{"formula": "nickel rhodite", "sg": "I41/amd, no. 141", "xc": "r2SCAN+U", "remark": "elastically unstable", "elastic constant (C11) [GPa]": 254, "elastic constant (C12) [GPa]": 142, "elastic constant (C13) [GPa]": 191, "elastic constant (C33) [GPa]": 233, "elastic constant (C44) [GPa]": 52.9, "elastic constant (C66) [GPa]": -4.5}
{"formula": "BPt2", "sg": "P21/c, no. 14", "xc": "r²SCAN", "elastic constant (C44) [GPa]": 12.6, "elastic constant (C55) [GPa]": 44.9, "elastic constant (C66) [GPa]": 20.2, "elastic constant (C15) [GPa]": 30.6, "elastic constant (C25) [GPa]": -7.8, "elastic constant (C35) [GPa]": -44.7}